First-principles data

O interstitial near the amorphous Al2O3/amorphous In3GaZn2O8 interface, depth of 1.3 Å in amorphous Al2O3 from interface 1, 2 O neighbor(s) in charge state +2, 3 Al neighbor(s) in charge state -2 by HSE06 (remark: one site in one model; a metastable level; includes a wider rearrangement of the stack; the defect moves or rebonds away from this site; not converged with the cell's size; its depth differs with its charge; this method missed its lab check) -> E_t − E_v (0/-1), a-In3GaZn2O8 2.14 eV, separation between the amorphous In3GaZn2O8 conduction-band edge and the 0/-1 trap level, E_C − E_t 0.12 eV, E_t − E_v (0/-1), a-Al2O3 2.03 eV, separation between the amorphous Al2O3 conduction-band edge and the 0/-1 trap level, E_C − E_t 3.40 eV